| Crystal | Functional | Remark | hop frequency per pathway on the terrace at 25 °C [s⁻¹] | hop frequency per pathway on the terrace at 100 °C [s⁻¹] | hop frequency per pathway on the terrace at 250 °C [s⁻¹] |
|---|---|---|---|---|---|
| isolated Cr adatom at the B-type step (triangular microfacet) on Pt(111) | transition-state theory on r2SCAN+rVV10 with PBEsol's prefactor | this method missed its lab check on barriers; the slab's magnetism may be an artefact | 5.1e+09 | 1.8e+10 | 7.6e+10 |